1. ordered ZnTe₀.₅Se₀.₅ (Cm), (001) biaxial strain, ε = +2.4%: HSE06 hybrid DFT computed bandgap energy 2.11 eV [measured: unstrained ZnTe0.5Se0.5 (alloy, F-43m): band gap 2.3 eV]
2. GeAsSe (Pnna): HSE06+D3(BJ) computed bandgap energy 2.30 eV
3. 1T-VSe₂, uniaxial strain ∥ [0001]: +1%: r²SCAN+rVV10 computed bandgap energy 0.00 eV
4. Ti₃Co₄Zn (R-3m): r²SCAN+rVV10 computed bandgap energy 0.00 eV
5. MnAl2Te4 (I-42m): HSE06 hybrid DFT computed bandgap energy 2.04 eV
6. Ta₃Pd (Cmmm): HSE06 hybrid DFT computed bandgap energy 0.00 eV
7. BaSrSi (F-43m): M05-2X computed bandgap energy 2.16 eV
8. CuAuTe₂ (P3m1): HSEsol+SOC computed bandgap energy 0.00 eV